{"formula": "gaseous SbCl2(OSiMe3)", "case": "name: dichloro(trimethylsiloxo)antimony", "xc": "binary-encounter-Bethe (BEB) theory on Hartree-Fock orbitals with an ωB97M-V threshold", "remark": "not checked against measurements", "total electron ionization cross section at 12 eV [Å²]": 0.616, "total electron ionization cross section at 15 eV [Å²]": 2.68, "total electron ionization cross section at 20 eV [Å²]": 8.17, "total electron ionization cross section at 30 eV [Å²]": 15.7, "total electron ionization cross section at 50 eV [Å²]": 21.8, "total electron ionization cross section at 70 eV [Å²]": 23.0}
{"formula": "gaseous RuHF2", "case": "name: difluorohydridoruthenium", "xc": "binary-encounter-Bethe (BEB) theory on Hartree-Fock orbitals with an ωB97M-V threshold", "remark": "not checked against measurements", "total electron ionization cross section at 12 eV [Å²]": 0.0363}
{"formula": "gaseous GaMeBr2", "case": "name: dibromo(methyl)gallium", "xc": "binary-encounter-Bethe (BEB) theory on Hartree-Fock orbitals with an ωB97M-V threshold", "remark": "not checked against measurements", "total electron ionization cross section at 12 eV [Å²]": 0.451}
{"formula": "gaseous AsOBr", "case": "name: bromooxoarsenic", "xc": "binary-encounter-Bethe (BEB) theory on G0W0 levels//ωB97X-D3(BJ)", "remark": "not checked against measurements", "total electron ionization cross section at 12 eV [Å²]": 0.345, "total electron ionization cross section at 15 eV [Å²]": 1.64, "total electron ionization cross section at 20 eV [Å²]": 3.82, "total electron ionization cross section at 30 eV [Å²]": 6.68, "total electron ionization cross section at 50 eV [Å²]": 8.87, "total electron ionization cross section at 70 eV [Å²]": 9.22}
{"formula": "gaseous NbCl5(AsH3)", "case": "name: (arsine)pentachloroniobium", "xc": "binary-encounter-Bethe (BEB) theory on G0W0 levels//ωB97X-D3(BJ)", "remark": "not checked against measurements", "total electron ionization cross section at 12 eV [Å²]": 0.703, "total electron ionization cross section at 15 eV [Å²]": 4.36, "total electron ionization cross section at 20 eV [Å²]": 11.4, "total electron ionization cross section at 30 eV [Å²]": 20.2, "total electron ionization cross section at 50 eV [Å²]": 26.5, "total electron ionization cross section at 70 eV [Å²]": 27.3}
{"formula": "gaseous C7F8", "case": "name: octafluorotoluene", "xc": "binary-encounter-Bethe (BEB) theory on G0W0 levels//ωB97X-D3(BJ)", "remark": "not checked against measurements", "total electron ionization cross section at 12 eV [Å²]": 0.281, "total electron ionization cross section at 15 eV [Å²]": 0.913, "total electron ionization cross section at 20 eV [Å²]": 3.20, "total electron ionization cross section at 30 eV [Å²]": 9.10, "total electron ionization cross section at 50 eV [Å²]": 15.8, "total electron ionization cross section at 70 eV [Å²]": 18.6}
{"formula": "gaseous RhFCl2", "case": "name: dichlorofluororhodium", "xc": "binary-encounter-Bethe (BEB) theory on G0W0 levels//ωB97X-D3(BJ)", "remark": "not checked against measurements", "total electron ionization cross section at 12 eV [Å²]": 0.195, "total electron ionization cross section at 15 eV [Å²]": 1.48, "total electron ionization cross section at 20 eV [Å²]": 4.35, "total electron ionization cross section at 30 eV [Å²]": 8.35, "total electron ionization cross section at 50 eV [Å²]": 11.8, "total electron ionization cross section at 70 eV [Å²]": 12.8}
{"formula": "gaseous IrF3(OH)", "case": "name: trifluoro(hydroxo)iridium", "xc": "binary-encounter-Bethe (BEB) theory on Hartree-Fock orbitals with an ωB97M-V threshold", "remark": "not checked against measurements; its ionization threshold is unsure", "total electron ionization cross section at 12 eV [Å²]": 0.0110}
{"formula": "gaseous Zr(O)H2", "case": "name: dihydridooxozirconium", "xc": "binary-encounter-Bethe (BEB) theory on G0W0 levels//ωB97X-D3(BJ)", "remark": "not checked against measurements", "total electron ionization cross section at 12 eV [Å²]": 0.480, "total electron ionization cross section at 15 eV [Å²]": 1.92, "total electron ionization cross section at 20 eV [Å²]": 3.82, "total electron ionization cross section at 30 eV [Å²]": 5.94, "total electron ionization cross section at 50 eV [Å²]": 7.47, "total electron ionization cross section at 70 eV [Å²]": 7.77}
{"formula": "gaseous AlH3", "case": "name: aluminium trihydride", "xc": "binary-encounter-Bethe (BEB) theory on G0W0 levels//ωB97X-D3(BJ)", "remark": "not checked against measurements", "total electron ionization cross section at 12 eV [Å²]": 0.111, "total electron ionization cross section at 15 eV [Å²]": 0.950, "total electron ionization cross section at 20 eV [Å²]": 2.41, "total electron ionization cross section at 30 eV [Å²]": 3.97, "total electron ionization cross section at 50 eV [Å²]": 4.73, "total electron ionization cross section at 70 eV [Å²]": 4.62}